Calculated properties

iron digermanide (FeGe2) in I4/mcm, tetragonal / DFT (PBEsol) / current-weighted electron mean free path at 300 K: 10 nm / absolute spin polarisation of the current: 0.0 %
FeNi5 in Cmmm, orthorhombic / DFT (PBEsol) / current-weighted electron mean free path at 300 K: 70 nm / current spin polarization (majority spin positive): 89 %
C14 HfFe2 in P63/mmc, hexagonal / DFT (PBEsol) / current-weighted electron mean free path at 300 K: 3.7 nm / current spin polarization (majority spin positive): 21 %
Co3Pd in P63/mmc, hexagonal / DFT (PBEsol) / current-weighted electron mean free path at 300 K: 61 nm / current spin polarization (majority spin positive): 90 %
MnCo2Sn3 in Cmmm, orthorhombic / DFT (PBEsol) / current-weighted electron mean free path at 300 K: 5.5 nm / absolute spin polarisation of the current: 0.0 %
CoPd7 in I4/mmm, tetragonal / DFT (PBEsol) / current-weighted electron mean free path at 300 K: 31 nm / current spin polarization (majority spin positive): 71 %
dicobalt boride (Co2B) in Fddd, orthorhombic / DFT (PBEsol) / current-weighted electron mean free path at 300 K: 6.5 nm / current spin polarization (majority spin positive): 77 %
CoRu3 in P-6m2, hexagonal / DFT (PBEsol) / current-weighted electron mean free path at 300 K: 6.4 nm / current spin polarization (majority spin positive): -2 %